Formula	Case	Method	Remark	Result
fluorinated wurtzite ZnO(10-10), with 11.9 F per nm²	C atom (bonded to 3 H and C) of intact adsorbed EtSH, coverage 0.75 per nm²	PBEsol ΔSCF on r2SCAN+rVV10 geometries	its lab check passed, but had no case like this; the surface is metastable, as it has a lower form; a bond of the surface opens	binding energy E_b of the carbon 1s level with respect to the vacuum level of the surface without adsorbates (calibrated to one measured line) 291.30 eV
monoclinic zirconium dioxide	Pd substitutional on Zr (Pd_Zr), charge -1, spin 1/2, about C1 symmetry, nucleus: O with 3 Zr at 2.09 to 2.20 Å and 1 Pd at 2.25 Å, 2.25 Å from the atom with the most spin	HSE06	-	p contribution to the site's PAW-sphere spin magnetisation 0.081 electrons